First-principles data

We ran PBE on VHfN2 (space group Ama2, no. 40) and found that its E_f is -1.23 eV/atom.
When Sn2Fe4Eu (space group Pnnm, no. 58) is calculated with PBE+U, the E_f is 0.02 eV/atom.
We ran PET-OMat-S (machine-learned potential) on Al2YbSb2 (space group P-3m1, no. 164) and found that its E_f is -0.20 eV/atom.
When Sc2YN3 (space group P-3m1, no. 164) is calculated with PET-MAD-S 1.6 (machine-learned potential), the E_f is -2.10 eV/atom.
When AlB2N3 (space group Fmm2, no. 42) is calculated with rev-vdW-DF2, the E_f is -1.00 eV/atom.
When stishovite (silica) (space group P4_2/mnm, no. 136) is calculated with PBE (remark: doubtful: it includes the strain energy of another functional's geometry), the E_f is -2.58 eV/atom. When SiO2 (P42/mnm) is measured, the formation enthalpy is -874.4 kJ/mol (stishovite, 298 K).
When ordered In0.5Al1.5O3 (space group R-3, no. 148) is calculated with PBE+D3(BJ) (remark: doubtful: it includes the strain energy of another functional's geometry), the E_f is -2.66 eV/atom.
We ran LAK on MgCdO2 (space group R-3m) (remark: doubtful: it includes the strain energy of another functional's geometry) and found that its E_f is -2.12 eV/atom.
When Nb2TaSbO10 (space group Pm, no. 6) is calculated with TPSS (remark: doubtful: it includes the strain energy of another functional's geometry), the E_f is -2.25 eV/atom.
We ran PET-OMat-S (machine-learned potential) on AuAgTe (space group Cmcm, no. 63) (remark: doubtful: it relaxed to a cell whose proportions differ from the given one's by over 8%) and found that its E_f is 0.00 eV/atom.
When Zr2PbCaO6 (space group Amm2, no. 38) is calculated with TPSS (remark: doubtful: it includes the strain energy of another functional's geometry), the E_f is -2.93 eV/atom.
We ran PBE on TiNb2CN2 (space group I4mm) and found that its E_f is -1.11 eV/atom.